First-principles data

With hybrid DFT (HSE06), we obtain for a neutral Te vacancy (site 3 of 4) in CdZn5Te6 (R3) (24-atom cell, from the pure elements) an E_form of 3.3 eV.
With DFT (r2SCAN), we obtain for a neutral native scandium interstitial (Scᵢ) in AlIn₂Sc₅ (#139) (32-atom supercell, referenced to the pure elements) an E_form of 1.8 eV.
Calculations on a neutral nitrogen interstitial defect (Nᵢ) in ZnIr₄La₂Ge₃ (#115) (30-atom supercell, referenced to the pure elements) with MACE-MPA-0 (machine-learned potential) yield an E_form of 0.4 eV.
Calculations on a neutral cadmium antisite on the mercury site (Cd_Hg) (site 2 of 2) in HgCd₂Se₃ (#146) (24-atom supercell, referenced to the pure elements) with DFT (r2SCAN) yield an E_form of -1.0 eV.
Calculations on a neutral potassium-site vacancy (V_K) in PtK₂Te₂ (#12) (35-atom supercell, referenced to the pure elements) with hybrid DFT (HSE06) (remark: doubtful: it includes the strain energy of another functional's geometry) yield an E_form of 2.6 eV.
With hybrid DFT (HSE06), we obtain for a neutral copper antisite on the tellurium site (Cu_Te) (next to 1 Cu, 1 Hg and 2 In) in InHgCuTe₃ (#8) (36-atom supercell, referenced to the pure elements) (remark: doubtful: it includes the strain energy of another functional's geometry) an E_form of 3.1 eV.
With r2SCAN+SOC, we obtain for a neutral tungsten-site vacancy (V_W) (site 1 of 2) in Mo₄W₃Ta (#47) (32-atom supercell, referenced to the pure elements) an E_form of 3.9 eV.
With r2SCAN+rVV10, we obtain for a neutral tellurium-site vacancy (V_Te) (site 1 of 3) in ordered PbSe₀.₃₇₅Te₀.₆₂₅ (#10) (32-atom supercell, referenced to the pure elements) (remark: doubtful) an E_form of 2.5 eV.
With hybrid DFT (HSE06), we obtain for a neutral zirconium-site vacancy (V_Zr) (next to 1 Bi and 11 Zr) in BiZr₈ (#139) (supercell of 27 atoms, under zirconium-rich conditions) (remark: doubtful: it includes the strain energy of another functional's geometry) an E_form of 2.4 eV.
Calculations on a neutral calcium-site vacancy (V_Ca) in AuNiCa₂N (#123) (30-atom supercell, referenced to the pure elements) with DFT (PBEsol) yield an E_form of 3.1 eV.
Calculations on a neutral gold-site vacancy (V_Au) in AuNaO₂ (#63) (48-atom supercell, referenced to the pure elements) with vdW-DF2 (remark: doubtful: it includes the strain energy of another functional's geometry) yield an E_form of 2.2 eV.
With DFT (PBEsol), we obtain for a neutral hydrogen interstitial defect (Hᵢ) in InPtF₆ (#2) (32-atom supercell, referenced to the pure elements) an E_form of -1.1 eV.
With hybrid DFT (HSE06), we obtain for a neutral As-on-P antisite (site 2 of 2) in Ga6P4SbAs (C222) (48-atom cell, from the pure elements) an E_form of 0.0 eV.
With DFT (r2SCAN), we obtain for a neutral phosphorus antisite on the aluminum site (P_Al) in AlGa₃PAs₃ (#25) (32-atom supercell, referenced to the pure elements) an E_form of 3.3 eV.
Calculations on a neutral carbon-site vacancy (V_C) (site 2 of 2) in Nb₂Zr₄C₃N₃ (#12) (36-atom supercell, referenced to the pure elements) with hybrid DFT (HSE06) (remark: doubtful: it includes the strain energy of another functional's geometry) yield an E_form of 1.7 eV.
With DFT (r2SCAN), we obtain for a neutral tin-site vacancy (V_Sn) in Sn₃RhIr₂Mg₃ (#189) (27-atom supercell, referenced to the pure elements) (remark: doubtful) an E_form of 2.0 eV.
With PET-OMat-S (machine-learned potential), we obtain for a neutral Nb vacancy (site 3 of 4) in Ta2Nb4C3 (Cm) (27-atom cell, from the pure elements) an E_form of 4.3 eV.
With r2SCAN+D3(BJ), we obtain for a neutral gallium-site vacancy (V_Ga) (site 3 of 7) in Ga₇InTeSe₇ (#1) (32-atom supercell, referenced to the pure elements) (remark: doubtful: it includes the strain energy of another functional's geometry) an E_form of 2.7 eV.
With DFT (r2SCAN), we obtain for a neutral H interstitial in BaSrFeO4 (Cmcm) (28-atom cell, from the pure elements) (remark: doubtful: the cells may differ in a second way, such as a distortion that only some of them made, so their differences needn't come from the stated change) an E_form of -0.6 eV.
Calculations on a neutral oxygen-site vacancy (V_O) (6-fold site) in hexagonal Pm₂O₃ (supercell of 30 atoms, under oxygen-rich conditions) with mBEEF (remark: doubtful: it includes the strain energy of another functional's geometry) yield an E_form of 6.5 eV.
With r2SCAN+rVV10, we obtain for a neutral niobium antisite on the cobalt site (Nb_Co) (next to 4 Co, 2 Cr and 6 Nb) in CoCrNb (#38) (36-atom supercell, referenced to the pure elements) an E_form of 1.0 eV.
Calculations on a neutral hafnium-site vacancy (V_Hf) (site 2 of 2) in ordered Hf₀.₇₅Ti₀.₂₅Ir₃ (#123) (32-atom supercell, referenced to the pure elements) with MACE-MPA-0 (machine-learned potential) yield an E_form of 5.7 eV.
With SevenNet-l3i5 (machine-learned potential), we obtain for a neutral europium-site vacancy (V_Eu) in Sn₂Eu₂O₇ pyrochlore (44-atom supercell, referenced to the pure elements) an E_form of 10.7 eV.
With MACE-MPA-0 (machine-learned potential), we obtain for a neutral Se interstitial in Sn3Ge3Se5Te (P3m1) (36-atom cell, from the pure elements) an E_form of 0.8 eV.
With rMS-RPBEl, we obtain for a neutral Ga-on-Mg antisite (next to 1 Ga, 10 Mg and 1 Mn) in Mg14MnGa (P-6m2) (48-atom cell, from the pure elements) (remark: doubtful: it includes the strain energy of another functional's geometry) an E_form of -0.3 eV.
With DFT (PBEsol), we obtain for a neutral Al vacancy (14-fold site) in CoNi2Cu3Al6 (Cmmm) (24-atom cell, from the pure elements) an E_form of 2.2 eV.
With r2SCAN+SOC, we obtain for a neutral zirconium antisite on the scandium site (Zr_Sc) in Zn₅Zr₄Sc (#123) (40-atom supercell, referenced to the pure elements) (remark: doubtful: it includes the strain energy of another functional's geometry) an E_form of 0.2 eV.
With DFT (r2SCAN), we obtain for a neutral gold-site vacancy (V_Au) (site 2 of 4) in InAgAu (#156) (48-atom supercell, referenced to the pure elements) an E_form of 0.5 eV.
Calculations on a neutral vanadium-site vacancy (v_V) in VLiF₄ (#65) (24-atom supercell, referenced to the pure elements) with DFT (r2SCAN) (remark: doubtful: it includes the strain energy of another functional's geometry) yield an E_form of 8.1 eV.
With DFT (LDA), we obtain for a neutral native selenium interstitial (Seᵢ) in Cu₂CaSb₂O₄Se₂ (#139) (44-atom supercell, referenced to the pure elements) (remark: doubtful: it includes the strain energy of another functional's geometry) an E_form of 1.1 eV.
Calculations on a neutral native fluorine interstitial (Fᵢ) in alpha-cristobalite BeF₂ (#92) (supercell of 48 atoms, under beryllium-rich conditions) with MACE-MPA-0 (machine-learned potential) yield an E_form of 4.6 eV.
With DFT (PBEsol), we obtain for a neutral oxygen-site vacancy (V_O) (3-fold site) in CdUO₄ (#65) (24-atom supercell, referenced to the pure elements) an E_form of 4.2 eV.